Calculated properties

Within r2SCAN, an O atom (bonded to 1 In, 2 Ga and 1 Zn; 3.55 Å from the defect) at interstitial H (charge -1; as H on metal; nearest metals In at 1.8 Å, In at 2.8 Å, Zn at 3.1 Å, Ga at 3.1 Å and Zn at 3.3 Å) in amorphous InGaZnO4 (cooled at 270 K/ps) (remark: not checked against measurements; a learned potential made the glass; usually not the lowest form at this charge; without the cell's charged background, about 0.2 eV higher per unit of positive charge; with the core hole its sign may differ) is found to have an initial-state O 1s binding-energy shift (relative to its element's mean in the defect-free film) of 0.41 eV and an initial-state O 1s binding-energy shift (relative to the same atom without the defect) of -0.06 eV.